DFT results

CsOsIrP2 [I-4m2] by r2SCAN meta-GGA -> Bader partial charge averaged over Cs sites 0.76 e, Bader partial charge averaged over Os sites -0.02 e, Bader partial charge averaged over Ir sites -0.36 e, Bader partial charge averaged over P sites -0.19 e